4H-SiC sample with 10^20.1 aluminum impurity atoms per cubic centimeter, grown at an anion share of 0 and a temperature of 2200 °C; our DFT code (r²SCAN) (remark: in holes, at the solubility limit); log10 of the doping limit in cm⁻³: 20.46
BAs, doped with 10^18 cm⁻³ Ge, grown at 900 °C with anion share 0.7; our DFT code (r²SCAN) (remark: in holes, at the solubility limit); log10 of the doping limit in cm⁻³: 18.50
AlSb–AlAs mixed crystal with 7% AlAs and Zn impurities at a density of 10^19.7 cm⁻³ (growth conditions: 900 °C, anion share 0.7); VASP (PBEsol with hybrid band edges) (remark: in holes, at the solubility limit); log10 of the doping limit in cm⁻³: 19.95
4H-SiC, doped with 10^20.7 cm⁻³ Al, grown at 2200 °C with anion share 1 and 10^−3 bar of hydrogen, annealed at 1250 °C; VASP (PBEsol) (remark: hydrogen from H2 or its compound with the anion, whichever gives it the lower chemical potential; in holes, at the solubility limit); log10 of the doping limit in cm⁻³: 20.70